Calculated properties

Formula  Symmetry  Case  Functional  Remark  Surface energy per unit area [J m-2]
Sn₁₆Zn₁₅OsAs₂₄N₈  #1  (101) facet  r2SCAN  may be polar  0.63
Zr₆C₂O  #58  (012) facet  r2SCAN  -  2.22
Ta-Mn compound TaMn₃  #225  (331) facet  r2SCAN  -  2.08
calcium titanium tin oxide (CaTi₂SnO₆)  #38  (100) facet  PBEsol  -  0.90
zirconium nickel germanide (Zr₂NiGe₂)  #12  (001) facet, nonmagnetic calculation  r2SCAN  -  1.74
cobalt indium nitride (Co₇InN₂)  #225  (111) facet  r2SCAN  -  1.61
nickel rhodium germanide (NiRhGe)  #62  (013) facet, nonmagnetic calculation  r2SCAN  -  1.83
Rb₂Se₂S  #36  (111) facet  r2SCAN+rVV10  -  0.27
HfSn2  P6222  (10-11) surface  r2SCAN  -  1.11
LaLuSe3  Cmcm  (001) surface  r2SCAN+rVV10  -  0.87
zirconium nickel antimonide (Zr₃Ni₃Sb₄)  #220  (110) facet, nonmagnetic calculation  r2SCAN+rVV10  -  1.59
zirconium palladium silicide (Zr₄PdSi)  #124  (111) facet  r2SCAN  -  1.96
CsYSe2  R-3m  (0001) surface  r2SCAN+rVV10  -  0.52
Y-Zn-Al compound Y₃Zn₂Al  #164  (01-11) facet  r2SCAN+rVV10  -  1.41
NbSn₂AsP₆O₂₄  #146  (10-11) facet  r2SCAN  -  1.08
Sc3SiN  P4/mbm  (100) surface  r2SCAN  -  1.42
Hf3ZrN  Cm  (100) surface  r2SCAN  -  2.17
AuSn3Se2  P-3m1  (01-13) surface  r2SCAN+rVV10  -  0.48
strontium palladium tantalum oxide (Sr₈Pd₂₃TaO₃₂)  #44  (100) facet  r2SCAN  -  1.56
Cu-Zr-Sn compound Cu₂ZrSn  #194  (10-10) facet  PBEsol  -  1.63
Sr24Hf5MoO36  P-3  (01-1) surface  r2SCAN  may be polar  1.05
C₆H₈N₄S  #15  (111) facet  r2SCAN+rVV10  -  0.21
scandium ruthenium carbide (Sc₃RuC₄)  #71  (101) facet  r2SCAN+rVV10  -  2.39
magnesium mercury cadmium sulfide (Mg₂HgCdS₄)  #121  (102) facet  r2SCAN  -  0.51